{"formula": "H interstitial in the interfacial region of Al₂O₃ on In-terminated (001) InAs", "case": "2.0 Å into the InAs from interface 2, the lower cation-terminated (001) face of InAs against Al2O3, bonded to 1 As at charge +1, bonded to 1 In at charge -1", "xc": "hybrid DFT (HSE06)", "remark": "one site in one model; one charge is only metastable; includes a wider rearrangement of the stack; not converged with the cell's size; this method missed its lab check", "+1/0 CTL relative to the InAs VBM [eV]": 1.56, "trap depth below the InAs conduction band edge, +1/0 transition [eV]": -1.31, "+1/0 trap level above the valence band edge of amorphous Al₂O₃ [eV]": 3.38, "trap level (+1/0) below E_C of a-Al₂O₃ [eV]": 2.06, "+1/-1 CTL relative to the InAs VBM [eV]": 1.01, "trap depth below the InAs conduction band edge, +1/-1 transition [eV]": -0.76}